Calculated properties

| Formula | System | Theory | Remark | Result |
|---|---|---|---|---|
| InGaZnO₄ with an amorphous structure | In atom (bonded to 6 O; 3.86 Å from the defect) at interstitial H (charge -1; as H on metal; nearest metals In at 1.8 Å, In at 1.9 Å, Ga at 3.1 Å, Ga at 3.2 Å and Zn at 3.4 Å) | HSE06 on r2SCAN geometries | such values missed their lab check, which had only other elements; a learned potential made the glass; usually not the lowest form at this charge; includes a lasting rearrangement of the glass | C_Q (e²qQ/h) of ¹¹⁵In 169 MHz |
| amorphous In-Ga-Zn-O (In:Ga:Zn = 5:1:6) | In atom (neighbours O at 2.09, 2.18, 2.24, 2.26 and 2.33 Å; H at 1.87 Å; nearest metal In at 3.06 Å; 1.87 Å from the defect) at an O vacancy holding two H (charge 0; as two H on metals; the missing O was bonded to 3 In; nearest metals In at 2.0 Å, In at 2.4 Å, In at 2.5 Å, In at 2.6 Å and In at 3.1 Å) | r2SCAN | such values missed their lab check, which had only other elements; a learned potential made the glass; includes a lasting rearrangement of the glass | C_Q (e²qQ/h) of ¹¹⁵In -176 MHz; electric field gradient asymmetry parameter 0.66 |
| amorphous In-Ga-Zn-O (In:Ga:Zn = 2:1:1) | In atom (bonded to 5 O at 2.04 to 2.21 Å), pristine structure from quench run 4 | HSE06 on r2SCAN geometries | such values missed their lab check, which had only other elements; a learned potential made the glass | C_Q (e²qQ/h) of ¹¹⁵In 256 MHz |
| amorphous In-Ga-Zn-O (In:Ga:Zn = 10:1:1) | In atom (bonded to 6 O; 2.70 Å from the defect) at interstitial H (charge -1; as a hydroxyl; nearest metals In at 2.4 Å, In at 2.5 Å, In at 2.6 Å, In at 2.7 Å and In at 2.9 Å) | LAK on r2SCAN geometries | such values missed their lab check, which had only other elements; a learned potential made the glass; the structure isn't a minimum in HSE06; it may ionize in a larger cell; metals trap two of the electrons, and in HSE06 such forms are almost never as stable as charge +1; includes a lasting rearrangement of the glass | C_Q (e²qQ/h) of ¹¹⁵In 155 MHz |